First-principles data

- ordered CrSe<sub>0.25</sub>S<sub>1.75</sub> in Cm: HSE06 (remark: doubtful: it includes the strain energy of another functional's geometry) excess enthalpy over a mechanical mixture of P63/mmc CrS<sub>2</sub> and P63/mmc CrSe<sub>2</sub> 1.906 meV atom⁻¹